Simulation summary

ωB97X-D3(BJ) run on the reactant complex of the gas-phase reaction C6H5NH2 + Si(OCH3)(OSiH3)3 → Si(OH)(OSiH3)3 + C6H5NHCH3, singlet; second reactant: a molecular model of a methoxy group; surface modeled: silica finished: C-N distance (bond that the reaction forms) = 4.21 Å, C-N Mayer bond order (bond that the reaction forms) = 0.00